Calculated properties

the RPA on formation and cohesion (on r²SCAN's orbitals) predicts that Ca2SBr2 (space group Pnma) has a cohesive energy by the RPA of 3.90 eV per atom and a formation energy by the RPA of -2.27 eV per atom.

the RPA on formation and cohesion (on r²SCAN's orbitals) gives FeAsTe (space group P21212) a cohesive energy by the RPA of 3.32 eV per atom.